DFT results

| Crystal | System | Theory | Remark | Internal electric field along the film normal (positive along the polarization) [MV/cm] |
|---|---|---|---|---|
| MFM capacitor at V = 0 (film: Pca21 HfO2 (001), both electrodes: Mo (110)) | 8 cation planes thick, bcc Mo strained to fit the film, abrupt single-domain model, polarization counted from cubic fluorite, with 1 O added for each outermost cation at its top interface, polarized toward the top interface | r2SCAN+rVV10 | not checked against measurements | 0.2 |
| a shorted capacitor of wurtzite Al0.86B0.14N (0001) between Mo-ended MoN(0001) electrodes | 8 cation planes thick, ordered alloy with zigzag chains of the rarer cation, NiAs-type MoN strained to fit the film, single domain | RPBE on r2SCAN+rVV10 geometries | not checked against measurements; the electrode is strained by up to 6.4%; an interface reacted | 1.1 |
| wurtzite-phase Al0.86Sc0.14N(0001) film with top and bottom MoSi2(110) electrodes shorted together | 8 cation planes thick, ordered alloy with zigzag chains of the rarer cation, tetragonal MoSi2 strained to fit the film, abrupt single-domain model | PBEsol on r2SCAN+rVV10 geometries | not checked against measurements; the electrode is strained by up to 7.5%; an electrode reconstructed | 1.4 |
| MFM capacitor at V = 0 (film: Pca21 ZrO2 (001), both electrodes: Nb (110)) | 8 cation layers thick, bcc Nb strained to match the film, single domain with abrupt interfaces, polarization relative to cubic fluorite | PBEsol on r2SCAN+rVV10 geometries | not checked against measurements | -0.9 |
| MFM capacitor at 0 V (ferroelectric: tetragonal P4mm KNbO3 (001), both electrodes: V (001)) | 16 cation planes thick, ending in NbO2 below and KO above, bcc V strained to fit the film, abrupt single-domain model, polarized away from the top interface, reached by spontaneous reversal from the opposite polarity | RPBE on r2SCAN+rVV10 geometries | not checked against measurements; the electrode is strained by up to 5.8%; sensitive to the k-mesh; carriers spilled into the film in r2SCAN+rVV10, so barriers and fields reflect a pinned band edge, not the interface | 0.5 |
| a shorted capacitor of wurtzite Al0.67Sc0.33N (0001) between Pt(111) electrodes | 8 cation planes thick, ordered alloy with zigzag chains of the rarer cation, fcc Pt strained to fit the film, abrupt single-domain model, with Mo in place of the metal of the electrode's first plane at its top interface, polarized away from the top interface | r2SCAN+rVV10 | not checked against measurements; an electrode reconstructed | 8.5 |
| MFM capacitor at V = 0 (film: Pca21 HfO2 (111), both electrodes: Ru (0001)) | 6 cation planes thick, hcp Ru strained to fit the film, abrupt single-domain model, polarization counted from cubic fluorite, with 1/2 O added for each outermost cation at its top interface, polarized away from the top interface | LDA on r2SCAN+rVV10 geometries | not checked against measurements | -2.0 |
| a shorted capacitor of wurtzite Al0.67Sc0.33N (0001) between Mo(110) electrodes | 8 cation planes thick, ordered alloy with zigzag chains of the rarer cation, at -2% biaxial strain, bcc Mo strained to fit the film, abrupt single-domain model | RPBE on r2SCAN+rVV10 geometries | not checked against measurements; the electrode is strained by up to 6.3% | 3.4 |